Q: What does r2SCAN, initial state alone give for Rb2Se3 [Cmc21] (element: Se)?
A: The mean Se 3d5/2 core-electron binding energy (CEBE) neglecting final-state effects is 53.08 eV and the site-to-site spread (max − min) of Se 3d5/2 binding energies in the initial-state approximation is 1.49 eV.